When an O atom (bonded to 1 In, 2 Ga and 1 Zn; 3.39 Å from the defect) at an O vacancy (charge 0; the missing O was bonded to 1 In and 3 Ga; nearest metals Ga at 1.8 Å, Ga at 2.3 Å, Ga at 2.3 Å, In at 2.4 Å and Ga at 3.6 Å) in non-crystalline InGaZnO4 is calculated with DFT (r2SCAN) (remark: not checked against measurements; a learned potential made the glass; it may ionize in a larger cell; with the core hole its sign may differ), the O 1s BE shift (initial state only) vs. mean O BE of the defect-free film is 0.54 eV and the initial-state O 1s core-level binding energy shift relative to the same atom in the defect-free structure is 0.06 eV.
When intact Zn–O bond near the amorphous HfO2/amorphous InGa3Zn2O8 interface (0.3 Å into the amorphous HfO2 from interface 1, total charge 0, reaction: Zn-O + H2O → Zn-OH + H-O) is calculated with HSE06 + transition-state theory with a kT/h prefactor (remark: one path at one site in one model; an end point may not be fully relaxed; not checked against measurements), the log10 kf (kf in s⁻¹, ZPE-corrected) at 125 °C is -1.2 and the log10 kf (kf in s⁻¹, ZPE-corrected) at 400 °C is 4.8.
We ran DFT (r2SCAN) on CsCl-type RuAl(110) under a thin melt-quenched SiO2 layer deposited with about 4 extra O atoms per nm² (43 atoms/nm² layer, averaged over 2 samples, 101 Å² surface cell) (remark: not checked against measurements; a learned potential made the layer) and found that its share of surface-reflected electrons that conserve k∥ is 0.47 and its fraction of electrons reflected into a different band is 0.47.
When Zn incorporated on the Ce sublattice in ceria (cerium(IV) oxide) [Fm-3m] (using elemental reference phases for the atomic chemical potentials) is calculated with hybrid DFT (HSE06) (remark: a hybrid suits this metal reservoir poorly; not checked against measurements), the formation energy in the 0 charge state with the Fermi level at the valence band maximum is 10.74 eV and the formation energy in the -2 charge state with the Fermi level at the valence band maximum is 14.32 eV.
We ran rev-vdW-DF2//r2SCAN+rVV10 on the reaction Si* + F* + H2(g) → SiH* + HF(g) at a top Si atom (originally bonded to 3 O and 1 F) on α-cristobalite SiO2(101) with 4.9 F per nm² (1.63 nm² cell) (remark: not checked against measurements) and found that its reaction energy of the ligand's uptake is 1.31 eV.
When the surface reaction CH3C(C)O_ads → CH3CO_ads + C_ads over Rh(111) is calculated with harmonic transition-state theory on r2SCAN+rVV10//rev-vdW-DF2 (remark: the same calculation in rev-vdW-DF2 missed its lab check on barriers; the slab's lower magnetic state isn't used), the log10 of the forward rate coefficient in s⁻¹ at 200 °C is 7.2, the log10 of the forward rate coefficient in s⁻¹ at 300 °C is 8.2, the log10 of the forward rate coefficient in s⁻¹ at 400 °C is 8.9 and the log10(k_rev/s⁻¹) at 300 °C, per site at unit coverages is 5.3.
We ran rev-vdW-DF2//r2SCAN+rVV10 on bis(ethylcyclopentadienyl)ruthenium adsorbed on a full inhibitor layer of (dimethylamino)trimethylsilane (bound by SiMe3(NMe2) → SiC5H14N* + ½ H2; 2.0 per nm²), less one molecule per cell, on bare W(110) (1.48 nm² cell) (remark: not checked against measurements) and found that its ΔE_ads for the molecularly adsorbed state (negative = stable) is -1.16 eV.
When N-adsorbed RuAl(110) (θ = 12.0 N/nm², initially adsorbate-free surface) (1.00 nm² surface cell) is calculated with RPBE//r2SCAN+rVV10 (remark: a rebuilt layer, which a real surface needn't reach; r2SCAN+rVV10 missed its lab check on level shifts; r2SCAN+rVV10's magnetism here may be an artefact), the electronic work function is 4.54 eV and the shift in work function (ΔΦ) caused by the surface modification is -0.04 eV.
We ran rev-vdW-DF2//r2SCAN+rVV10 on 1,3-dimethylimidazol-2-ylidene adsorbed on amorphous HfO2 with 6.7 OH per nm² (coverage 0.84 per nm², intact) (remark: not checked against measurements; one small patch, and a learned potential made the glass) and found that its energy of adsorption, negative when adsorption is favorable is -1.50 eV.
We ran DFT (r2SCAN) on B incorporated on the Al sublattice paired with a N self-interstitial in wurtzite aluminium nitride [P6_3mc] (charge state +3) (remark: such values missed their lab check) and found that its initial-state chemical shift of the nitrogen 1s binding energy for one atom 0.7 Å from the centre of the defect, referenced to the perfect lattice is 7.93 eV, its initial-state chemical shift of the nitrogen 1s binding energy for one atom 1.7 Å from the centre of the defect, referenced to the perfect lattice is 4.95 eV, its N 1s BE(defective) − BE(pristine), initial state only, 2-atom mean for the lower-valued of 2 kinds of site at 1.8 Å from the defect centre is 2.50 eV, its initial-state chemical shift of the nitrogen 1s binding energy, referenced to the perfect lattice, for the atom with the higher value of 2 distinct kinds lying 1.8 Å from the centre of the defect is 4.51 eV, its initial-state chemical shift of the nitrogen 1s binding energy for one atom 3.1 Å from the centre of the defect, referenced to the perfect lattice is 1.41 eV and its initial-state chemical shift of the nitrogen 1s binding energy for one atom 3.7 Å from the centre of the defect, referenced to the perfect lattice is 1.08 eV.
When the reaction Ru(tmm)(CO)3 → Ru(tmm)(CO)2* + CO (Ru(tmm)(CO)3 = tricarbonyl(trimethylenemethane)ruthenium) at a full inhibitor layer of trimethoxy(propyl)silane (bound by Si(nPr)(OMe)3 + H* → SiC5H13O2* + CH4O; 2.0 per nm²), less one molecule per cell, on amorphous TiO2 with 4.1 OH/nm² (1.46 nm² supercell) is calculated with HSE06-D3(BJ)//r2SCAN+rVV10 (remark: not checked against measurements; one patch of a glass that a learned potential made), the final-state energy with products adsorbed, relative to reactants at infinite separation is 0.73 eV and the overall energy change of reaction from isolated reactants to isolated products is 0.99 eV.
We ran r2SCAN+rVV10//rev-vdW-DF2 on SiH2Cl2 on CsCl-structured RuSi(110), mixed Ru/Si termination (remark: the same calculation in rev-vdW-DF2 missed its lab check on binding energies; some starts fell apart, so it may be short-lived) and found that its adsorption free energy in the harmonic approximation at 200 °C and 10 Pa is -0.67 eV, its adsorption free energy in the harmonic approximation at 300 °C and 10 Pa is -0.41 eV and its adsorption free energy in the harmonic approximation at 400 °C and 10 Pa is -0.16 eV.